Simulation summary

When SiCl3 (R-3, no. 148) (under 6 GPa) is calculated with optPBE-vdW, the cell volume per atom is 22.4 Å³ per atom.

When CdBe2S2Se (Imm2, no. 44) (under uniaxial strain of +0.8% in the [100] direction) is calculated with DFT-PBEsol, the cell volume per atom is 18.0 Å³ per atom.

When NbHf5C6 (P-3m1, no. 164) is calculated with DFT (r2SCAN), the cell volume per atom is 12.3 Å³ per atom.

We ran SevenNet-0+D3(BJ) (machine-learned potential) on AuInTe2 (P1, no. 1) and found that its cell volume per atom is 28.4 Å³ per atom.

We ran hybrid DFT (HSE06) on Ga3N2As (P3m1, no. 156) (biaxial ε_∥ = +2%, (10-10) plane) and found that its cell volume per atom is 15.1 Å³ per atom.

When InAl3P3Sb (P3m1, no. 156) is calculated with LAK, the cell volume per atom is 24.5 Å³ per atom.

When La4Mg3Ga (R-3m, no. 166) (under 2 GPa) is calculated with DFT (r2SCAN), the cell volume per atom is 28.6 Å³ per atom.

When CuGeNO (Pmmn, no. 59) is calculated with hybrid DFT (HSE06), the cell volume per atom is 10.3 Å³ per atom.

We ran DFT-PBEsol on Ta2V3C2N3 (P-6m2, no. 187) and found that its cell volume per atom is 9.6 Å³ per atom.

When Cu4Zn2Ge2Se5S3 (P1, no. 1) is calculated with hybrid DFT (HSE06), the cell volume per atom is 20.9 Å³ per atom.

We ran DFT (r2SCAN) on La2GaFeO6 (R-3, no. 148) (remark: not the ground state) and found that its cell volume per atom is 12.0 Å³ per atom.

We ran DFT-PBEsol on CsKRb2Ag4Te4 (I4mm, no. 107) and found that its cell volume per atom is 31.6 Å³ per atom.